First-principles data

Compound & Symmetry & Case & Functional & Remark & Result & measured \\
\hline
rhombohedral KHf4CN4 & R-3m & - & r2SCAN meta-GGA & - & volume 13.1 Å³/atom & - \\
α′-Ag3In & - & - & r2SCAN meta-GGA & - & density 9.92 g/cm³; energy above competing phases 13 meV/atom; cohesive energy 2.79 eV/atom; states at Fermi level 0.29 per eV per atom & - \\
HfTe3 & P21/m & - & rev-vdW-DF2 & - & magnetic moment 0.00 μB/atom & - \\
hexagonal Sn3NBr3 & P-6 & - & DD-RSH-CAM with spin-orbit coupling & - & computed excess of the least direct gap over the band gap by DD-RSH-CAM 0.31 eV & - \\
BiRhO3 & Pnma & - & r2SCAN meta-GGA & - & shear modulus 68 GPa; Young's modulus 182 GPa & - \\
triclinic GaB2F7 & P1 & - & r2SCAN+D4 & - & computed band gap 6.05 eV & - \\
cubic Pa7As & Fm-3m & - & PET-OMat, quasi-harmonic to first order, on a structure that the potential relaxed and DFT didn't & - & mean linear thermal expansion at 300 K by a learned potential 1.7 10⁻⁶/K; mean linear thermal expansion from 300 to 1000 K by a learned potential 1.7 10⁻⁶/K; mean Grüneisen parameter at 300 K by a learned potential 0.28; thermal pressure coefficient at 300 K by a learned potential 0.48 MPa/K; thermal expansion along a at 300 K by a learned potential 1.7 10⁻⁶/K; thermal expansion along b at 300 K by a learned potential 1.7 10⁻⁶/K & - \\
Pb2HgS2I2 & C2/m & - & r2SCAN, of the electrons alone, at long wavelengths & - & birefringence 0.114; refractive index 2.659 & - \\
monoclinic Hg2SbF7 & P2/m & - & r2SCAN+D4 & - & volume 17.7 Å³/atom & - \\
orthorhombic Na3PtH4 & Pmmm & - & isotropic Eliashberg theory in r2SCAN & - & superconducting temperature by isotropic Eliashberg theory in r2SCAN 0.0 K & - \\
hexagonal LiAlC & P63mc & - & r2SCAN with independent particles and HSE06's gap, where absorption reaches 1 per μm & by direct transitions alone, 1.46 eV above the indirect gap & photon energy at which absorption reaches 1 per μm 3.92 eV & - \\
cubic CsCdSb & P213 & - & r2SCAN meta-GGA & - & formation energy -0.48 eV/atom & - \\
tetragonal HoAgSb2 & P4/nmm & - & r2SCAN+rVV10 & 4f levels left out & computed band gap 0.00 eV & - \\
orthorhombic HfB & Cmcm & - & r2SCAN meta-GGA & - & density 12.17 g/cm³; energy above competing phases 26 meV/atom; states at Fermi level 0.39 per eV per atom & HfB (cubic, Fm-3m): density = 12.8 g/cm³ \\
monoclinic SbOBr & P21/m & - & r2SCAN meta-GGA & - & computed Kane energy of the transition across the least direct gap 3.56 eV & - \\
fluorite CdF2 & - & - & r2SCAN+rVV10 & - & magnetic moment 0.00 μB/atom & - \\
trigonal CaPbSb2Br4 & P3m1 & - & r2SCAN+rVV10 & - & magnetic moment 0.00 μB/atom & - \\
tetragonal Li3HgBi2 & P4/mmm & - & r2SCAN+rVV10 & - & volume 21.4 Å³/atom & - \\
RbKCu2H4 & C2 & - & HSE06 hybrid DFT & - & computed least direct gap 2.72 eV & - \\
orthorhombic CaAsN & Pnma & - & r2SCAN meta-GGA & - & volume 16.0 Å³/atom & - \\
cubic Bi4Ge3O12 & I-43d & - & r2SCAN meta-GGA & - & computed band gap 4.18 eV & band gap = 4.1 eV (eulytite, 298 K, approximate) \\
srilankite ZrTi2O6 & - & - & r2SCAN meta-GGA & - & static dielectric constant 38.1 & - \\
orthorhombic LaNiIn3Sn & Cmcm & - & r2SCAN meta-GGA & - & density 7.88 g/cm³; cohesive energy 3.65 eV/atom; states at Fermi level 0.40 per eV per atom & - \\
tetragonal Ba3HgTe2F4 & I-4m2 & - & rev-vdW-DF2 & - & volume 25.7 Å³/atom & - \\
trigonal Na2LiPr3Cl12 & P3 & - & r2SCAN+rVV10 & - & volume 23.1 Å³/atom & - \\
monoclinic CuNbCl6 & Cm & - & r2SCAN+D4 & - & formation energy -1.33 eV/atom & - \\
cubic Th & Fm-3m & - & r2SCAN+rVV10 & - & formation energy 0.00 eV/atom & - \\
SbAsP2 & Cm & - & r2SCAN+rVV10 with independent particles and HSE06's gap & - & electronic permittivity by independent particles 17.00; spread of the onset of absorption between polarisations 0.61 eV; limiting solar efficiency of a film 500 nm thick 18.0 %; absorption coefficient at 589 nm 19.08 per μm & - \\
orthorhombic Sr2PdH4 & Pnma & temperature: 600, bands: hse06, doping: 20 & Boltzmann transport with scattering in proportion to the density of states (r2SCAN's bands fitted to HSE06's, with spin-orbit coupling) & - & Seebeck coefficient with 10²⁰ electrons per cm³ at 600 K, with scattering in proportion to the density of states -224 μV/K; Seebeck coefficient with 10²⁰ holes per cm³ at 600 K, with scattering in proportion to the density of states 182 μV/K & - \\
LiInSe & Pnma & - & HSE06+D3 & - & volume 21.2 Å³/atom & - \\
NaH & Fm-3m & - & DD-RSH-CAM & - & computed band gap 6.61 eV & - \\
rhombohedral Na2Ca(CO3)2 & R-3 & - & r2SCAN meta-GGA & - & computed band gap 5.40 eV & - \\